First-principles data

We ran r2SCAN (VASP) on O₂ on Au(111) at zero precoverage and found that its activation energy for O₂ dissociation is 1.4 eV, its reaction energy for dissociative O₂ adsorption is -0.35 eV and its electron work function prior to the arrival of O₂ is 5.31 eV.
When As hopping along Se(for O)-Si⁴⁺-O at a Si(111)/SiO2 interface, model D (around 27: Si-O-Si 148° and 131°) is calculated with PET-MAD (a learned potential), the formation energy with respect to the atom in crystalline silicon is 3.32 eV and the hop reaction energy (EFS − EIS) is 0.576 eV.
We ran a tunnelling model on r2SCAN (our DFT code, unrelaxed) on B for Si in plane 3 (site 1, with 4 Si as neighbours) at a contact of amorphous Ti0.50Si0.50 on Si, sample 28 and found that its log10 of the specific contact resistivity in Ω·cm² is -9.21.
We ran the mean of r2SCAN and BEEF-vdW on O/Mo(110) at +2% strain and found that its oxygen adsorption energy (θ = 1/4 ML) is -4.30 eV, its differential Ead of O (θ from 1/4 to 1/2 ML) is -4.02 eV, its E_ads(O) from 1/2 to 1 ML is -3.50 eV, its Δφ(θ = 1/4 ML) is 0.02 eV, its ν⊥(O) at 1/4 ML is 468 cm⁻¹ and its ΔE for exchanging the top two layers in the presence of oxygen is 0.00 eV atom⁻¹.
We ran a tunnelling model on r2SCAN (VASP, unrelaxed) on wide sample 3 of the Si₀.₅Ge₀.₅/amorphous Ti₀.₅₀(Si,Ge)0.50 junction with Ge replaced by In at site 7 of atomic plane 1 (neighbour shell of 3 Ti, 2 Ge and 1 Si) and found that its log10 of the specific contact resistivity in Ω·cm² is -9.08.
We ran LDA (CP2K, unrelaxed, minimal basis) on a Σ = 11 (113) boundary in iridium containing one B interstitial at position 1 and one H interstitial at position 2 and found that its specific grain boundary resistance is 0.3248 fΩ m².
We ran PET-MAD (a learned potential) on As hopping along Si⁰-Ge(for Si³⁺)-O at a Si(110)/SiO2 interface, model A (entry 1: Si-Si 2.33 Å, Si-O-Si 125°) with charge -1 and found that its hop reaction energy (EFS − EIS) is -0.704 eV and its diffusion barrier is 0.28 eV.
When a Σ17(223) grain boundary in Cu with S in hole 1 and its tight atom taken out is calculated with PET-MAD (a learned potential), the energy of segregation per defect is -0.323 eV and the grain boundary excess volume is 0.855 Å.